Computed values

* a-SiO2 with a surface OH coverage of 4.1 per nm², reaction O-H* + CoCp(CO)2 → O-Co(CO)2* + CpH (CoCp(CO)2 = dicarbonyl(cyclopentadienyl)cobalt) at a full inhibitor layer of (dimethylamino)trimethylsilane (bound by SiMe3(NMe2) + H* → SiC3H9* + C2H7N; 2.8 per nm²), less one molecule per cell,, 1.45 nm² surface unit cell, gas-phase pressure of 10 Pa: transition-state theory on HSE06-D3(BJ)//r2SCAN+rVV10 (remark: not checked against measurements; one patch of a glass that a learned potential made; the slab has a lower form; with estimated vibrations) common logarithm of the forward reaction rate coefficient (per second, from the adsorbed state) at 250 °C -10.3
* bare W(110), reaction MoO2(acac)2 → MoO(acac)2* + O* (MoO2(acac)2 = bis(acetylacetonato)dioxomolybdenum) at a full inhibitor layer of aniline (bound by aniline → C6H6N* + ½ H2; 2.7 per nm²), 1.48 nm² cell: optB88-vdW//r2SCAN+rVV10 (remark: not checked against measurements; a higher saddle may lie on the way; from a constrained structure, not a true saddle) transition-state energy relative to the separated reactants -2.13 eV, activation barrier from the adsorbed state 0.53 eV, ETS(inhibited) − ETS(uninhibited), each at its best site 3.32 eV